Simulation summary

At the r2SCAN meta-GGA level, the (103) surface of K4Ba(CN2)2S in I4/mmm, tetragonal (remark: perhaps lowered by a distortion) shows a specific surface energy of 0.37 J/m2. At the DFT (PBEsol) level, the (100) surface of ordered Ta0.5Nb0.5B in Amm2, orthorhombic shows a specific surface energy of 3.70 J/m2. At the r²SCAN+rVV10 level, the (10-12) surface of CsDyS2 in P63/mmc shows a specific surface energy of 0.63 J/m2. At the r2SCAN meta-GGA level, the (10-10) surface of CoRu3 in P6_3/mmc, hexagonal shows a specific surface energy of 2.84 J/m2. At the r2SCAN meta-GGA level, the (110) surface of Nb5Se2S2 in P4_2/n, tetragonal shows a specific surface energy of 0.66 J/m2. According to r2SCAN meta-GGA, the (102) surface of Sr2TiGeO6 in P4/mmm, tetragonal has a specific surface energy of 1.16 J/m2. At the r2SCAN meta-GGA level, the (010) surface of NiRh2Bi6 in P2_1/c, monoclinic (without spin polarization) shows a specific surface energy of 0.71 J/m2. At the r²SCAN+rVV10 level, the (01-15) surface of CdSc2SeS3 in R-3m, rhombohedral shows a specific surface energy of 0.84 J/m2. According to r2SCAN meta-GGA, the (112) surface of Be2InSi2N5 in C2 (remark: may be polar) has a specific surface energy of 2.57 J/m2. According to r2SCAN meta-GGA, the (010) surface of Li3Nb2VO6 in Cmcm, orthorhombic has a specific surface energy of 1.84 J/m2. According to r2SCAN meta-GGA, the (331) surface of HfCoAs in F-43m (no spin) (remark: may be polar) has a specific surface energy of 2.17 J/m2. According to r2SCAN meta-GGA, the (010) surface of SrNb2Se4 in Pbcm, orthorhombic (remark: may be polar) has a specific surface energy of 1.00 J/m2. At the r²SCAN+rVV10 level, the (110) surface of LiAlSiTe4 in I-4, tetragonal shows a specific surface energy of 0.52 J/m2. According to r2SCAN meta-GGA, the (001) surface of HgIn14Ge6S28 in P-1, triclinic has a specific surface energy of 0.21 J/m2. According to r²SCAN+rVV10, the (02-27) surface of Ba3Sc4O9 in R-3, rhombohedral (remark: perhaps lowered by a distortion) has a specific surface energy of 1.26 J/m2. According to r2SCAN meta-GGA, the (01-11) surface of ScTa3N4 in P-3m1, trigonal has a specific surface energy of 1.92 J/m2. According to r2SCAN meta-GGA, the (100) surface of Zr9C6As4 in C2/m, monoclinic has a specific surface energy of 1.53 J/m2. According to r2SCAN meta-GGA, the (110) surface of Ta8MoN15 in C2/m has a specific surface energy of 1.62 J/m2. At the r2SCAN meta-GGA level, the (10-1) surface of BaGd12Cu3O23F in P1, triclinic shows a specific surface energy of 0.96 J/m2. At the r2SCAN meta-GGA level, the (010) surface of BeScB3O7 in C222_1, orthorhombic shows a specific surface energy of 1.04 J/m2. At the r2SCAN meta-GGA level, the (11-20) surface of Cs9Pd5C5 in R-3, rhombohedral shows a specific surface energy of 0.24 J/m2. At the r2SCAN meta-GGA level, the (10-10) surface of Lu2ZrN3 in P6_3/mmc, hexagonal shows a specific surface energy of 1.71 J/m2. At the r2SCAN meta-GGA level, the (001) surface of YHfSb in P4/nmm, tetragonal shows a specific surface energy of 0.87 J/m2. According to r2SCAN meta-GGA, the (10-10) surface of LuScAs2 in P6_3mc, hexagonal has a specific surface energy of 1.02 J/m2.